First-principles data

Crystal; Space group; System; Functional; Remark; Result
petedunnite (CaZnSi2O6); -; neutral Zn vacancy, Zn-rich; r²SCAN; ends as Ca on Zn's site beside a vacancy of Ca; formation energy E_f 6.8 eV
Hf4Ir2Cu3; P-3m1; -; r²SCAN; -; "principal component of the electric field gradient at the iridium site 4.72 ×10²¹ V/m²; electric field gradient asymmetry η at the iridium nucleus 0.00; absolute value of the nuclear quadrupole coupling constant of iridium 93.2 MHz; maximum iridium nuclear quadrupole resonance (NQR) frequency 46.6 MHz"